Simulation summary

compound; space group; case; expt.; method; remark; specific surface energy [J/m2]
Ga2AlSb3 (11-20); P3m1; t_film = 6.6 Å; -; PET-MAD-S 1.6 (machine-learned potential); -; 0.6
rock-salt AgCl; Fm-3m; (110) surface, 15.4 Å film; -; PW91; doubtful: it includes the strain energy of another functional's geometry; 0.3
monoclinic ZrO2 (010); -; t_film = 5.2 Å; ZrO2 (monoclinic, P21/c): mean surface energy 1.9 J/m² (surface enthalpy, derived from experimental data); MACE-MPA-0 (machine-learned potential); -; 2.1
MoP (10-10); P63/mmc; t_film = 8.3 Å; -; PBEsol; -; 1.8
YScInN3 (110); I4mm; t_film = 4.7 Å; -; PBEsol; -; 1.0
Ni2GaAl (110); Fm-3m; t_film = 4.1 Å; -; WC; doubtful: it includes the strain energy of another functional's geometry; 1.7
TaNbC2 (11-20); R-3m; t_film = 6.3 Å; -; PBE; doubtful: it includes the strain energy of another functional's geometry; 3.2
Ba2LaNbO6 (010); C2/m; t_film = 12.3 Å; -; PET-MAD-S 1.6 (machine-learned potential); -; 1.1
CuCrS2 (11-20); R3m; t_film = 6.9 Å; -; PBEsol+U; doubtful: it includes the strain energy of another functional's geometry; 0.8
PdNi5Al6 (001); C2/m; t_film = 6.1 Å; -; PBEsol; -; 1.8
Heusler Ni2MnSn (110); Fm-3m; t_film = 6.3 Å; -; LDA; doubtful: it includes the strain energy of another functional's geometry; 1.7
HfMoN2O2 (110); C2/m; t_film = 11.2 Å; -; PBEsol; doubtful: the cells may differ in a second way, such as a distortion that only some of them made, so their differences needn't come from the stated change; 0.6
CoNi2Al2 (010); Imm2; t_film = 3.5 Å; -; SevenNet-0 (machine-learned potential); -; 2.0
Cs2TeI6 (111); Fm-3m; t_film = 6.7 Å; -; PET-OMat-S (machine-learned potential); -; 0.0
Mg2SnSiN4 (100); I-4; t_film = 7.1 Å; -; PBE; -; 2.8
Pt2Al3; P-3m1; (0001) surface, 15.7 Å film; -; PBEsol; doubtful: it includes the strain energy of another functional's geometry; 1.6
θ-Al2O3 (110); C2/m; t_film = 5.7 Å; Al2O3 (phase not stated): mean surface energy 0.9 J/m²; rigid-ion Morse (force field); -; 2.6
Rb3Bi (0001); P63/mmc; t_film = 11.6 Å; -; PBE; -; 0.1
C40 VSi2; P6422; (0001) surface, 12.6 Å film; -; PET-OMat-S (machine-learned potential); -; 2.0
cubic RbBH4 (001); F-43m; t_film = 10.4 Å; -; r2SCAN; doubtful: it includes the strain energy of another functional's geometry; 0.1
CdAl4 (10-11); R-3m; t_film = 10.0 Å; -; PBE; -; 0.7
zircon-type ZrSiO4 (100); -; t_film = 9.9 Å; -; rigid-ion Morse (force field); -; 1.9
InGaAsSb (11-20); R3m; t_film = 6.6 Å; -; PET-OMAD-S (machine-learned potential); -; 0.4
TaMoN2 (10-10); P-3m1; t_film = 5.0 Å; -; PET-OMAD-S (machine-learned potential); -; 1.9